r²SCAN run on Ti3GaN (space group Cmcm, no. 63) (remark: metallic, and in good metals electrons carry most of the heat) finished: Wiedemann–Franz estimate of κ_e at T = 300 K = 24 W/mK, bulk/shear modulus ratio = 1.47, compressional wave velocity = 7.56 km/s, shear sound velocity = 4.51 km/s, average acoustic velocity = 4.99 km/s, T_D = 624 K, lower limit of lattice thermal conductivity = 1.6 W/mK
r²SCAN run on ordered Ba0.5Sr0.5GaGe (space group P63/mmc, no. 194) (remark: metallic, and in good metals electrons carry most of the heat) finished: Wiedemann–Franz estimate of κ_e at T = 300 K = 5.4 W/mK, bulk/shear modulus ratio = 1.22, compressional wave velocity = 4.34 km/s, shear sound velocity = 2.72 km/s, average acoustic velocity = 2.99 km/s, T_D = 299 K, lower limit of lattice thermal conductivity = 0.61 W/mK
r²SCAN run on Ir2PdAl3 (space group P4/mmm, no. 123) (remark: metallic, and in good metals electrons carry most of the heat) finished: Wiedemann–Franz estimate of κ_e at T = 300 K = 120 W/mK, bulk/shear modulus ratio = 2.02, compressional wave velocity = 5.58 km/s, shear sound velocity = 3.05 km/s, average acoustic velocity = 3.40 km/s, T_D = 423 K, lower limit of lattice thermal conductivity = 1.1 W/mK
r²SCAN run on ordered NiGe0.25Si0.75 (space group P21/m, no. 11) (remark: metallic, and in good metals electrons carry most of the heat) finished: electronic contribution to the thermal conductivity (WF law, PBEsol, 300 K) = 74 W/mK, bulk/shear modulus ratio = 2.04, compressional wave velocity = 6.55 km/s, shear sound velocity = 3.57 km/s, average acoustic velocity = 3.98 km/s, T_D = 514 K, lower limit of lattice thermal conductivity = 1.4 W/mK
r²SCAN run on cubic Laves phase NaPt2 (remark: metallic, and in good metals electrons carry most of the heat) finished: Wiedemann–Franz estimate of κ_e at T = 300 K = 64 W/mK, bulk/shear modulus ratio = 1.92, compressional wave velocity = 4.27 km/s, shear sound velocity = 2.36 km/s, average acoustic velocity = 2.63 km/s, T_D = 301 K, lower limit of lattice thermal conductivity = 0.74 W/mK
r²SCAN run on MnAu (space group P4/mmm, no. 123) (remark: metallic, and in good metals electrons carry most of the heat) finished: electronic contribution to the thermal conductivity (WF law, PBEsol, 300 K) = 35 W/mK, bulk/shear modulus ratio = 3.18, compressional wave velocity = 3.69 km/s, shear sound velocity = 1.74 km/s, average acoustic velocity = 1.96 km/s, T_D = 229 K, lower limit of lattice thermal conductivity = 0.62 W/mK
r²SCAN run on Mo2Zn (space group P-3m1, no. 164) (remark: metallic, and in good metals electrons carry most of the heat) finished: Wiedemann–Franz estimate of κ_e at T = 300 K = 64 W/mK, bulk/shear modulus ratio = 2.87, compressional wave velocity = 5.75 km/s, shear sound velocity = 2.81 km/s, average acoustic velocity = 3.15 km/s, T_D = 380 K, lower limit of lattice thermal conductivity = 1.0 W/mK
r²SCAN run on Cu2PtIn (space group P4/mmm, no. 123) (remark: metallic, and in good metals electrons carry most of the heat) finished: Wiedemann–Franz estimate of κ_e at T = 300 K = 82 W/mK, bulk/shear modulus ratio = 3.30, compressional wave velocity = 4.23 km/s, shear sound velocity = 1.96 km/s, average acoustic velocity = 2.21 km/s, T_D = 269 K, lower limit of lattice thermal conductivity = 0.76 W/mK
r²SCAN run on Sc3PdAg2 (space group P4/mmm, no. 123) (remark: metallic, and in good metals electrons carry most of the heat) finished: Wiedemann–Franz estimate of κ_e at T = 300 K = 35 W/mK, bulk/shear modulus ratio = 2.96, compressional wave velocity = 4.65 km/s, shear sound velocity = 2.25 km/s, average acoustic velocity = 2.52 km/s, T_D = 281 K, lower limit of lattice thermal conductivity = 0.71 W/mK
r²SCAN run on ZrGa2Ge (space group I4/mmm) (remark: metallic, and in good metals electrons carry most of the heat) finished: Wiedemann–Franz estimate of κ_e at T = 300 K = 23 W/mK, bulk/shear modulus ratio = 2.71, compressional wave velocity = 4.60 km/s, shear sound velocity = 2.29 km/s, average acoustic velocity = 2.57 km/s, T_D = 295 K, lower limit of lattice thermal conductivity = 0.76 W/mK
r²SCAN run on CaNiBN (space group P4/nmm, no. 129) (remark: metallic, and in good metals electrons carry most of the heat) finished: Wiedemann–Franz estimate of κ_e at T = 300 K = 15 W/mK, bulk/shear modulus ratio = 1.71, compressional wave velocity = 7.49 km/s, shear sound velocity = 4.29 km/s, average acoustic velocity = 4.77 km/s, T_D = 626 K, lower limit of lattice thermal conductivity = 1.7 W/mK
r²SCAN run on ordered Hf0.5Zr0.5Ni (space group Amm2, no. 38) (remark: metallic, and in good metals electrons carry most of the heat) finished: electronic contribution to the thermal conductivity (WF law, PBEsol, 300 K) = 26 W/mK, bulk/shear modulus ratio = 3.84, compressional wave velocity = 4.59 km/s, shear sound velocity = 2.02 km/s, average acoustic velocity = 2.28 km/s, T_D = 268 K, lower limit of lattice thermal conductivity = 0.75 W/mK
r²SCAN run on Sc2BiO (space group P4/nmm, no. 129) (remark: metallic, and in good metals electrons carry most of the heat) finished: Wiedemann–Franz estimate of κ_e at T = 300 K = 17 W/mK, bulk/shear modulus ratio = 2.49, compressional wave velocity = 4.56 km/s, shear sound velocity = 2.33 km/s, average acoustic velocity = 2.61 km/s, T_D = 293 K, lower limit of lattice thermal conductivity = 0.73 W/mK
r²SCAN run on ScRhPdCu (space group Pmmm, no. 47) (remark: metallic, and in good metals electrons carry most of the heat) finished: Wiedemann–Franz estimate of κ_e at T = 300 K = 56 W/mK, bulk/shear modulus ratio = 2.48, compressional wave velocity = 5.26 km/s, shear sound velocity = 2.69 km/s, average acoustic velocity = 3.01 km/s, T_D = 367 K, lower limit of lattice thermal conductivity = 0.99 W/mK
r²SCAN run on CaPtGaAl2 (space group I4mm, no. 107) (remark: metallic, and in good metals electrons carry most of the heat) finished: Wiedemann–Franz estimate of κ_e at T = 300 K = 60 W/mK, bulk/shear modulus ratio = 2.18, compressional wave velocity = 4.77 km/s, shear sound velocity = 2.54 km/s, average acoustic velocity = 2.84 km/s, T_D = 316 K, lower limit of lattice thermal conductivity = 0.76 W/mK
r²SCAN run on Zr4GaSi (space group I422, no. 97) (remark: metallic, and in good metals electrons carry most of the heat) finished: Wiedemann–Franz estimate of κ_e at T = 300 K = 25 W/mK, bulk/shear modulus ratio = 1.55, compressional wave velocity = 5.91 km/s, shear sound velocity = 3.48 km/s, average acoustic velocity = 3.86 km/s, T_D = 424 K, lower limit of lattice thermal conductivity = 0.98 W/mK
r²SCAN run on HfZrC2 (space group R-3m) (remark: metallic, and in good metals electrons carry most of the heat) finished: Wiedemann–Franz estimate of κ_e at T = 300 K = 47 W/mK, bulk/shear modulus ratio = 1.30, compressional wave velocity = 7.10 km/s, shear sound velocity = 4.37 km/s, average acoustic velocity = 4.83 km/s, T_D = 615 K, lower limit of lattice thermal conductivity = 1.6 W/mK
r²SCAN run on Ca2Pt7InP3 (space group I-4m2) (remark: metallic, and in good metals electrons carry most of the heat) finished: Wiedemann–Franz estimate of κ_e at T = 300 K = 10 W/mK, bulk/shear modulus ratio = 3.18, compressional wave velocity = 4.33 km/s, shear sound velocity = 2.04 km/s, average acoustic velocity = 2.29 km/s, T_D = 265 K, lower limit of lattice thermal conductivity = 0.70 W/mK
r²SCAN run on C14 MgIr2 (remark: metallic, and in good metals electrons carry most of the heat) finished: Wiedemann–Franz estimate of κ_e at T = 300 K = 20 W/mK, bulk/shear modulus ratio = 3.39, compressional wave velocity = 4.65 km/s, shear sound velocity = 2.14 km/s, average acoustic velocity = 2.41 km/s, T_D = 284 K, lower limit of lattice thermal conductivity = 0.78 W/mK
r²SCAN run on Y3RhIn2Al3 (space group P-62m, no. 189) (remark: metallic, and in good metals electrons carry most of the heat) finished: Wiedemann–Franz estimate of κ_e at T = 300 K = 29 W/mK, bulk/shear modulus ratio = 1.46, compressional wave velocity = 5.28 km/s, shear sound velocity = 3.16 km/s, average acoustic velocity = 3.49 km/s, T_D = 372 K, lower limit of lattice thermal conductivity = 0.83 W/mK
r²SCAN run on shandite Rh3Tl2S2 (remark: metallic, and in good metals electrons carry most of the heat) finished: Wiedemann–Franz estimate of κ_e at T = 300 K = 8.1 W/mK, bulk/shear modulus ratio = 2.11, compressional wave velocity = 3.93 km/s, shear sound velocity = 2.12 km/s, average acoustic velocity = 2.37 km/s, T_D = 265 K, lower limit of lattice thermal conductivity = 0.64 W/mK
r²SCAN run on Ti2Au2C (space group R-3m, no. 166) (remark: metallic, and in good metals electrons carry most of the heat) finished: Wiedemann–Franz estimate of κ_e at T = 300 K = 13 W/mK, bulk/shear modulus ratio = 2.42, compressional wave velocity = 4.62 km/s, shear sound velocity = 2.38 km/s, average acoustic velocity = 2.67 km/s, T_D = 324 K, lower limit of lattice thermal conductivity = 0.87 W/mK
r²SCAN run on Mg2Pt (space group I4/mcm, no. 140) (remark: metallic, and in good metals electrons carry most of the heat) finished: Wiedemann–Franz estimate of κ_e at T = 300 K = 69 W/mK, bulk/shear modulus ratio = 1.76, compressional wave velocity = 4.31 km/s, shear sound velocity = 2.45 km/s, average acoustic velocity = 2.72 km/s, T_D = 305 K, lower limit of lattice thermal conductivity = 0.73 W/mK
r²SCAN run on TaB2 (space group I41/amd, no. 141) (remark: metallic, and in good metals electrons carry most of the heat) finished: Wiedemann–Franz estimate of κ_e at T = 300 K = 80 W/mK, bulk/shear modulus ratio = 1.54, compressional wave velocity = 6.97 km/s, shear sound velocity = 4.12 km/s, average acoustic velocity = 4.56 km/s, T_D = 650 K, lower limit of lattice thermal conductivity = 1.9 W/mK [lab value: TaB2 (P6/mmm): Debye temperature = 545 K]